Ru on Al's site in α-Al2O3 in R-3c (charge +2, spin 3/2, about C3 symmetry, nucleus: O with 3 Al at 1.91 to 2.08 Å and 1 Ru at 1.96 Å, 1.96 Å from the atom with the most spin, mean of 3 alike) was studied in PBEsol on HSE06 geometries, where its isotropic ¹⁷O hyperfine coupling a equals -1.11 MHz, its axial ¹⁷O hyperfine coupling b (A∥ = a + 2b) equals 2.62 MHz, its quadrupole coupling eQVzz/h of ¹⁷O equals -3.08 MHz and its net spin on the atom (in its Voronoi cell) equals 0.086 electrons.